With r2SCAN+D4, we obtain for a neutral Ga-on-Au antisite defect (site 1 of 3) in Sr2Au4Ga3Al (P-4m2) (30 atoms per supercell) a D(E) averaged from about 0.4 eV below to about 0.4 eV above EF of 0.405 states/eV per atom.
Calculations on a neutral missing Ni atom (site 2 of 3) in Y2MnNi4P3 (P-4m2) (40 atoms per supercell) with DFT (r2SCAN) yield a D(E) averaged from about 0.4 eV below to about 0.4 eV above EF of 0.511 states/eV per atom, a spin polarization around the Fermi energy of 1.55 %, a net spin magnetization integrated over the cell of 16.21 μ_B and a maximum site-projected spin moment of 3.667 μ_B.